Formula & Space group & Functional & Formation energy per atom [eV per atom] \\
\hline
La$_{2}$GeI$_{2}$ & R-3m, no. 166 & r2SCAN+D4 & -1.5 \\
Ra$_{2}$IrH$_{4}$ & I4/mmm, no. 139 & DFT (r2SCAN) & -0.6 \\
LiBe$_{4}$ & P-3m1, no. 164 & DFT (r2SCAN) & 0.1 \\
LiZnAl$_{2}$ & P4/mmm, no. 123 & DFT (PBEsol) & -0.1 \\
LiHfCoSn & F-43m & r2SCAN+rVV10 & -0.4 \\
Zr$_{3}$Ru$_{3}$SiP$_{2}$ & P-62m, no. 189 & DFT (r2SCAN) & -1.2 \\
Ba$_{2}$ZnS$_{3}$ & Pnma, no. 62 & DFT (r2SCAN) & -2.0 \\
AlSbTe & Pnma, no. 62 & DFT (r2SCAN) & -0.3 \\
GdP$_{5}$ & P2$_{1}$/m, no. 11 & DFT (r2SCAN) & -0.6 \\
NaSnP & P6$_{3}$mc, no. 186 & vdW-DF3-opt2 & -0.3 \\
Li$_{5}$Ir$_{2}$ & P4/mbm, no. 127 & r2SCAN+rVV10 & -0.1 \\
ordered Cs$_{1.5}$Na$_{1.5}$LuF$_{6}$ & Ia-3d, no. 230 & DFT (r2SCAN) & -3.5 \\